According to HSE06, an Y-for-Al substitution next to a Zr-for-Al substitution in wurtzite aluminum nitride (space group P63mc) (charge 0, spin 1/2, about Cs symmetry, nucleus: Al with 4 N at 1.87 to 1.93 Å, 3.0 Å from the atom with the most spin) has a ²⁷Al quadrupolar coupling constant of -3.89 MHz, a η_EFG of 0.57, a spin density integrated over the atom's Voronoi cell of 0.016 electrons, a s-projected spin magnetization within the atom's PAW sphere of 0.003 electrons, a p-projected spin magnetization within the atom's PAW sphere of 0.001 electrons and an atomic d spin population ρd (PAW sphere) of 0.005 electrons.